Computed values

Calculations on an O vacancy with added Cl (charge +1; 2.5 Å into the amorphous InGaZnO4 from the interface; nearest its centre are Cl at 0.0 Å, Zn at 2.4 Å and Ga at 2.7 Å) in a stack of SiO2 on InGaZnO4 (both amorphous) with PBEsol on HSE06 geometries (remark: atoms' shifts narrowly missed their lab check; one small model of the interface; includes a wider rearrangement of the stack) yield an initial-state Zn 2p binding-energy shift caused by the defect (one atom 2.4 Å from the defect's centre) of 0.66 eV, an initial-state Ga 2p binding-energy shift caused by the defect (one atom 2.7 Å from the defect's centre) of 0.51 eV, an initial-state In 3d binding-energy shift caused by the defect (one atom 2.7 Å from the defect's centre) of 0.16 eV, an initial-state In 3d binding-energy shift caused by the defect (one atom 2.8 Å from the defect's centre) of 0.37 eV, an initial-state O 1s binding-energy shift caused by the defect (one atom 2.9 Å from the defect's centre) of 0.15 eV and an initial-state O 1s binding-energy shift caused by the defect (one atom 3.0 Å from the defect's centre, the lower in value of 2 sorts there) of 0.24 eV.